DFT results

According to DFT (LDA), MoReS2Te2 [#156] has a density of states within about 0.2 eV of the Fermi level of 0.432 states/eV per atom. According to DFT-PBEsol, NbTiIr4 [#216] has a density of states within about 0.2 eV of the Fermi level of 1.321 states/eV per atom. At the DFT-PBEsol level, cubic SrRuO3 (at 12 GPa) (remark: not the ground state) shows a density of states within about 0.2 eV of the Fermi level of 0.692 states/eV per atom, a spin polarisation near the Fermi level of 8.64 % and a largest spin moment on one atom of 0.641 μB. Experimentally, SrRuO3 (perovskite, Pnma) at ambient pressure has an ordered moment of 1.4 μB (for Ru, neutron diffraction). At the PBE+rVV10L level, LaRu3Sn2 [#191] shows a density of states within about 0.2 eV of the Fermi level of 1.102 states/eV per atom, a spin polarisation near the Fermi level of -15.94 % and a largest spin moment on one atom of 0.346 μB. At the DFT-PBE level, K3Bi2 [C2/c] shows a density of states within about 0.2 eV of the Fermi level of 0.788 states/eV per atom. At the RPBE level, RuNiAl2 [#123] (+0.8% uniaxial strain along [001]) shows a density of states within about 0.2 eV of the Fermi level of 0.364 states/eV per atom, a mean Fermi velocity of 5.140 10⁵ m/s, an energy relative to the unstrained cell of 0.653 meV/atom and a uniaxial stress, positive in tension of 1.875 GPa. At the optB88-vdW level, CoPtNi2Si4 [#6] shows a density of states within about 0.2 eV of the Fermi level of 0.279 states/eV per atom. At the DFT-PBEsol level, austenite (Fe) (remark: not the ground state) shows a density of states within about 0.2 eV of the Fermi level of 1.627 states/eV per atom, a mean Fermi velocity of 3.753 10⁵ m/s and a largest spin moment on one atom of 0.000 μB. Experiment gives it an ordered moment of 0.7 μB (fcc, for Fe, metastable fcc phase). According to optB88-vdW, Ta2WCN2 [P3m1] has a density of states within about 0.2 eV of the Fermi level of 0.115 states/eV per atom. According to DFT-PBE, LuAuSn [#216] has a density of states within about 0.2 eV of the Fermi level of 0.074 states/eV per atom. At the DFT-PBE level, InSb [#123] (at 0.5 GPa) shows a density of states within about 0.2 eV of the Fermi level of 0.519 states/eV per atom and a mean Fermi velocity of 11.06 10⁵ m/s. At the DFT-r2SCAN level, A15 V3Si [Pm-3n] shows a density of states within about 0.2 eV of the Fermi level of 1.423 states/eV per atom. At the DFT (LDA) level, NbMoCSi [#160] shows a density of states within about 0.2 eV of the Fermi level of 0.868 states/eV per atom and a mean Fermi velocity of 3.453 10⁵ m/s. According to WC, LiAg2H6 [#150] (+3% biaxial strain in the (10-10) plane) has a density of states within about 0.2 eV of the Fermi level of 0.114 states/eV per atom. According to DFT-PBEsol, IrAl [P3m1] has a density of states within about 0.2 eV of the Fermi level of 0.524 states/eV per atom. According to DFT-PBEsol, body-centered cubic Ti (at 1.5 GPa) has a density of states within about 0.2 eV of the Fermi level of 2.127 states/eV per atom and a mean Fermi velocity of 3.141 10⁵ m/s. According to LDA+SOC, PdPtNi2Si4 [#6] has a density of states within about 0.2 eV of the Fermi level of 0.270 states/eV per atom. At the r2SCAN+D3(BJ) level, ZrTaSnSe6 [P3m1] (+0.5% uniaxial strain along [11-20]) shows a density of states within about 0.2 eV of the Fermi level of 0.293 states/eV per atom, an energy relative to the unstrained cell of 0.204 meV/atom and a uniaxial stress, positive in tension of 0.547 GPa. At the PW91 level, Co3Pt2Ni3 [P-4m2] (+2% biaxial strain in the (001) plane) shows a density of states within about 0.2 eV of the Fermi level of 1.184 states/eV per atom, a spin polarisation near the Fermi level of -68.79 % and a largest spin moment on one atom of 1.828 μB. According to DFT-r2SCAN, CoN2 [#164] (on the lattice of CoO2) has a density of states within about 0.2 eV of the Fermi level of 1.078 states/eV per atom and a mean Fermi velocity of 2.957 10⁵ m/s. At the DFT-PBE level, FeCo7 [#69] (-3% biaxial strain in the (010) plane) shows a density of states within about 0.2 eV of the Fermi level of 1.098 states/eV per atom, a spin polarisation near the Fermi level of -70.83 %, a largest spin moment on one atom of 2.628 μB, an energy relative to the unstrained cell of 17.76 meV/atom and a mean in-plane stress, positive in tension of -8.828 GPa. At the r2SCAN+rVV10 level, W2MoGeSi5 [Cm] shows a density of states within about 0.2 eV of the Fermi level of 0.074 states/eV per atom. According to rev-vdW-DF2, Ge2InSbTe5 [#8] (on the lattice of Ge2BiSbTe5) has a density of states within about 0.2 eV of the Fermi level of 0.177 states/eV per atom. According to DFT-PBE, Hf4Al2CN [P-3m1] (-2.4% biaxial strain in the (0001) plane, other dimensions held) has a density of states within about 0.2 eV of the Fermi level of 0.341 states/eV per atom and a mean in-plane stress, positive in tension of -9.308 GPa.